DFT results

Within r²SCAN, the nearest metal to an H on metal at interstitial H (charge -1) in amorphous In-Ga-Zn-O (In:Ga:Zn = 5:1:6) (remark: such values missed their lab check; a learned potential made the glass; some sites include a lasting rearrangement of the glass; most sites probably have a lower form) is found to have a site-averaged magnitude of the ⁶⁷Zn NMR quadrupolar coupling C_Q (18 such Zn sites) of 19.8 MHz, a ⁶⁷Zn C_Q magnitude (min of 18 Zn sites) of 9.2 MHz, a largest absolute ⁶⁷Zn quadrupole coupling constant C_Q among 18 sites occupied by Zn of 29.4 MHz, a 1σ width of the distribution of zinc-67 quadrupolar coupling (C_Q) magnitudes over 18 Zn sites of 6.5 MHz, a mean abs(C_Q) of ⁶⁷Zn over 14 sites coordinated by 3 O and 1 H of 20.6 MHz and a mean abs(C_Q) of ⁶⁷Zn over 4 sites coordinated by 4 O and 1 H of 16.9 MHz.